| compound | space group | functional | result |
|---|---|---|---|
| K7SrLu2B15O30 | No. 155 | r²SCAN | hole mass (in the ab plane) 4.5 m_e; hole mass (along c) 4.2 m_e |
| NiGe | No. 191 | r²SCAN | width of hyperbolic range 0.00 eV; mean interband ε2 from 800 to 2500 nm 35 |